DFT results

crystal & symmetry & method & remark & energy relative to the composition-weighted average of CoTe and FeTe in their P63/mmc forms [meV atom⁻¹] \\
\hline
Co1 Fe1 Te2 & P-3m1, no. 164 & rev-vdW-DF2 & doubtful: it includes the strain energy of another functional's geometry & -0.643 \\